crystal; system; functional; remark; E_ads (negative for stable adsorption) [eV]
Hf(NEtMe)4 adsorbed on α-cristobalite SiO2(101) with 2.4 OSiMe3 and 2.4 OH per nm²; intact molecule, surface coverage 0.61 nm^-2; HSE06-D3//r2SCAN+rVV10; "not checked against measurements; one of several forms of this termination"; -0.77
GeH4 adsorbed on Si(100)-(2×1) with one OH and one H per dimer, all OH on the same side of the row; intact molecule, surface coverage 0.85 nm^-2; rev-vdW-DF2//r2SCAN+rVV10; not checked against measurements; -0.23
SiMe2(NMe2)2 adsorbed on fluorinated monoclinic HfO2(-111), with 18.3 F per nm²; coverage 0.76 per nm², intact; HSE06-D3//r2SCAN+rVV10; "not checked against measurements; the surface is metastable, as it has a lower form; a bond of the surface opens"; -2.05
BI3 adsorbed on the hydroxylated (0001) surface of α-Al2O3, with 15.3 bridging OH groups per nm²; intact molecule, surface coverage 0.73 nm^-2; HSE06-D3//r2SCAN+rVV10; "not checked against measurements; a bond of the surface opens"; -2.05